Within r2SCAN + spin-orbit coupling, holes in HoWO4Cl in C2/m is found to have a peak thermoelectric power factor per relaxation time at 300 K of 26 ×10¹⁰ W/(m K² s), a peak thermoelectric power factor per relaxation time at 600 K of 35 ×10¹⁰ W/(m K² s) and a peak thermoelectric power factor per relaxation time at 900 K of 39 ×10¹⁰ W/(m K² s).